DFT results

We ran HSE06 on interstitial O near the interface of SiO2 on the polar faces of Al0.25Ga0.75N (2.4 Å into the Al0.25Ga0.75N from interface 2, the N face, (000-1), of Al0.25Ga0.75N against SiO2, bonded to 2 Al + 2 Ga at charge +2, bonded to 2 Al + 1 Ga at charge -2) (remark: one site in one model; includes a wider rearrangement of the stack; not converged with the cell's size; an unsure charge correction; this method missed its lab check) and found that its effective correlation energy U for defect charge q = -1 is -1.05 eV.